Simulation summary

formula & space group & system & functional & remark & result \\
\hline
monoclinic ZrO2 & P21/c & interstitial N, with the pure elements as reservoirs & DFT-HSE06 & a lower state may be missing; the guest may have taken a host atom's site; not checked against measurements & defect formation energy at the valence band maximum (q = -3) 14.77 eV \\
CuAu-ordered GaAlAs2 & P-4m2 & Pt on Ga's site, an ordered alloy, in the growth that favours it most, with chemical potentials relative to the elements of -1.24 eV for Pt and -0.64 eV for Ga & r²SCAN with HSE06 band edges & not checked against measurements & defect formation energy at the valence band maximum (q = +2) 2.31 eV; defect formation energy at the valence band maximum (q = +1) 2.36 eV; defect formation energy at the valence band maximum (q = 0) 2.80 eV; defect formation energy at the valence band maximum (q = -1) 3.69 eV; defect formation energy at the valence band maximum (q = -2) 5.21 eV; defect formation energy at the valence band maximum (q = -3) 7.44 eV \\
paratellurite (TeO₂) & - & Liᵢ, optimal growth conditions for doping, Li at -2.97 eV on a chemical-potential scale where the pure element is 0 & r²SCAN with HSE06 band edges & a lower state may be missing; not checked against measurements & defect formation energy at the valence band maximum (q = +1) -1.21 eV; E_form (E_F at midgap) 0.88 eV \\
zinc blende SiC & - & substitutional vanadium on the Si site, growth conditions chosen to minimise the dopant's formation energy, chemical potentials of -1.21 eV (V) and -0.59 eV (Si) referenced to the elements & r²SCAN with HSE06 band edges & not checked against measurements & defect formation energy at the valence band maximum (q = +1) 1.14 eV; defect formation energy at the valence band maximum (q = -1) 5.05 eV; E_form (E_F at midgap) 2.25 eV \\
ordered InAs₀.₂₅P₀.₇₅ & P-43m, cubic & Oᵢ, chemically ordered alloy, growth conditions giving the lowest formation energy, Δμ(O) = -3.27 eV with respect to elemental O & r²SCAN+rVV10 with HSE06 band edges & a lower state may be missing; not converged with the cell's size; not checked against measurements & defect formation energy at the valence band maximum (q = +1) 2.08 eV \\
Cu₂O & Pn-3m, cubic & B_{O}, growth conditions chosen to minimise the dopant's formation energy, chemical potentials of -4.19 eV (B) and -1.57 eV (O) referenced to the elements & r²SCAN with HSE06 band edges & not checked against measurements & defect formation energy at the valence band maximum (q = +1) 4.84 eV; defect formation energy at the valence band maximum (q = 0) 5.84 eV; defect formation energy at the valence band maximum (q = -1) 7.22 eV; defect formation energy at the valence band maximum (q = -2) 10.03 eV; E_form (E_F at midgap) 5.84 eV \\
ordered Hf₀.₅Zr₀.₅O₂ & P2₁, monoclinic & Y_{Hf}, chemically ordered alloy, growth conditions giving the lowest formation energy, Δμ(Y) = -8.3 eV, Δμ(Hf) = -9.21 eV with respect to elemental Y and Hf & r²SCAN with HSE06 band edges + a polaron self-interaction correction & not checked against measurements & defect formation energy at the valence band maximum (q = 0) 1.78 eV \\
α-As₂Te₃ & - & Ru_{As}, Wyckoff position 4i, 6-fold coordinated by Te at 2.87 Å on average, chemical potentials chosen to minimize the formation energy, μ_Ru = -1.46 eV and μ_As = -0.02 eV referenced to the elements & r²SCAN+rVV10 with HSE06 band edges & the defect may not keep this charge in a larger cell; not checked against measurements & defect formation energy at the valence band maximum (q = +2) 1.48 eV; defect formation energy at the valence band maximum (q = +1) 1.19 eV \\
zinc blende InP & - & Ruᵢ, optimal growth conditions for doping, Ru at -0.78 eV on a chemical-potential scale where the pure element is 0 & r²SCAN+rVV10 with HSE06 band edges & a lower state may be missing; the defect may not keep this charge in a larger cell; an unsure finite-size correction; not checked against measurements & defect formation energy at the valence band maximum (q = +3) 2.96 eV \\
zinc blende BN & - & Asᵢ, optimal growth conditions for doping, As at 0 eV on a chemical-potential scale where the pure element is 0 & r²SCAN with HSE06 band edges & a lower state may be missing; an unsure finite-size correction; the guest may have taken a host atom's site; not checked against measurements & defect formation energy at the valence band maximum (q = +3) 11.54 eV \\
Ta₃N₅ & Cmcm, orthorhombic & Sb_{Ta}, site 8f (6 N, ⟨d⟩ = 2.09 Å), Δμ(Sb) = 0 eV, Δμ(Ta) = -1.68 eV & r²SCAN with HSE06 band edges & the defect may not keep this charge in a larger cell; not checked against measurements & defect formation energy at the valence band maximum (q = -1) 6.30 eV \\
zinc-blende AlP & F-43m & Cr on Al's site, in the growth that favours it most, with chemical potentials relative to the elements of -0.21 eV for Cr and -0.64 eV for Al & r²SCAN with HSE06 band edges & not checked against measurements & defect formation energy at the valence band maximum (q = +1) 0.68 eV; defect formation energy at the valence band maximum (q = 0) 1.53 eV; defect formation energy at the valence band maximum (q = -1) 3.19 eV; defect formation energy at the valence band maximum (q = -2) 5.79 eV; E_form (E_F at midgap) 1.53 eV \\
ordered In₀.₇₅Al₀.₂₅As & P-43m, cubic & S_{As}, chemically ordered alloy, growth conditions giving the lowest formation energy, Δμ(S) = -1.77 eV, Δμ(As) = -0.72 eV with respect to elemental S and As & r²SCAN+rVV10 with HSE06 band edges & not checked against measurements & defect formation energy at the valence band maximum (q = +1) -0.24 eV; E_form (E_F at midgap) 0.28 eV \\
GaAl7N8 & Cm & H on N's site, an ordered alloy, on the 4b site with 3 Al + 1 Ga neighbours at a mean 1.90 Å, in the growth that favours it most, with chemical potentials relative to the elements of -0.71 eV for H and -1.3 eV for N & r²SCAN with HSE06 band edges & the defect may not keep this charge in a larger cell; an unsure finite-size correction; not checked against measurements & defect formation energy at the valence band maximum (q = -3) 20.24 eV \\
cristobalite-like GeSe₂ & I-42d, tetragonal & Si_{Se}, growth conditions chosen to minimise the dopant's formation energy, chemical potentials of -0.67 eV (Si) and -0.42 eV (Se) referenced to the elements & r²SCAN+rVV10 with HSE06 band edges & a lower state may be missing; not checked against measurements & defect formation energy at the valence band maximum (q = -3) 8.13 eV; defect formation energy at the valence band maximum (q = -4) 10.59 eV \\
beta-Ga2O3 & C2/m & Au on Ga's site, on the 4i site with 6 O neighbours at a mean 2.00 Å, with the pure elements as reservoirs & DFT-HSE06 & not checked against measurements & defect formation energy at the valence band maximum (q = -2) 13.72 eV \\